DFT results

According to LAK on r²SCAN geometries, an O atom (bonded to 1 Ga and 2 Zn; 3.97 Å from the defect) at an O vacancy holding two H (charge +2; as one H on metal and a hydroxyl; the missing O was bonded to 3 In and 1 Zn; nearest metals In at 2.0 Å, Zn at 2.1 Å, In at 2.3 Å, In at 2.7 Å and Ga at 3.1 Å) in amorphous 4:2:3 indium-gallium-zinc oxide (remark: such values missed their lab check; a learned potential made the glass) has a ¹⁷O quadrupole coupling C_Q (eQV_zz/h) of 5.57 MHz.
According to PBE0-D3(BJ)//ωB97X-D3(BJ), the gas-phase dissociative ionization e⁻ + Ir(Me-amd)(CO)2 → Ir(Me-amd)(CO)⁺ + CO + 2 e⁻ (Me-amd: N,N'-dimethylacetamidinato) (remark: not checked against measurements) has a thermodynamic threshold (T = 0 K) of 9.71 eV.
According to r2SCAN, C at the O position complexed with Ta at the Zr position in monoclinic zirconia (space group P2_1/c) (charge -1, at a 4-fold site of O, C1 symmetry, local vibrational mode: the only one, mainly a stretch of Ta-C) (remark: its lab check passed, but had no case like this) has a mode frequency (harmonic) of 886 cm-1 and a vibrational frequency in the harmonic approximation with the defect's C labelled as ¹³C rather than ¹²C of 858 cm-1.
According to PBEsol, polar o-ZrO2 with 18.8% of the cations replaced by Sm and 4.69% of the O sites left vacant as compensation (zero external stress, random alloy modelled by one Zr26Sm6O61 SQS) (remark: not checked against measurements; the polar phase is strongly distorted) has a mean high-frequency relative permittivity of 5.28.